Q: What does PET-OMat-S (machine-learned potential) give for fluorite-type Al2Cu [Fm-3m, No. 225] ((001) plane strained biaxially by -1.5%)?
A: The lowest zone-center optical phonon frequency (negative if imaginary) is 257.7 1/cm.

Task: estimate the r2SCAN meta-GGA result for tetragonal GeSi14Sn [P-42m, No. 111].
Answer: average electron effective mass 0.27 mₑ